| Compound | Symmetry | Theory | Remark | Result |
|---|---|---|---|---|
| Ba₃CaMn₃O₉ | P-6m2, #187 | PBE+U | - | mean atomic volume 14.4 Å3/atom |
| Al₂Ti₂O₇ | C2/m, #12 | DFT-r2SCAN | - | net magnetization 0.00 μB per atom |
| TmBi₂O₄I | P4/mmm, #123 | DFT-PBE | 4f moments left out | net magnetization 0.00 μB per atom |
| YMoN₃ | Pna2₁, #33 | DFT-r2SCAN | - | net magnetization 0.00 μB per atom |
| LiFe₆Sn₂Ge₄ | P6/mmm, #191 | DFT-r2SCAN | - | mean atomic volume 14.8 Å3/atom |
| TmCuTeS | P2₁/c, #14 | DFT-HSE06 | 4f levels left out | theoretical bandgap energy 1.16 eV |
| WI₂Cl₂ | Cmmm, #65 | DFT-r2SCAN | - | highest magnetic moment on any atom 1.18 μ_B; magnetic polarization J 0.15 T; abs((N_↑ − N_↓)/(N_↑ + N_↓)) at E_F 99 %; energetic preference for ferromagnetism over the lowest-lying alternative ordering 17 meV per magnetic atom |
| LiNiBe₅ | P-6m2, #187 | DFT-r2SCAN | - | ΔE_f -0.09 eV/atom |